Calculated properties

Re_Mo + H adatom pair in a suspended 2H-MoS<sub>2</sub> monolayer by HSE (remark: a hybrid suits the metal reservoir poorly; a lower bound, as the guest's own compounds aren't counted; not checked against measurements) → E<sub>form</sub> (neutral, Mo-rich, Re ref. hcp Re, H ref. H<sub>2</sub> gas) 2.64 eV, E<sub>form</sub> (neutral, S-rich, Re ref. hcp Re, H ref. H<sub>2</sub> gas) -0.28 eV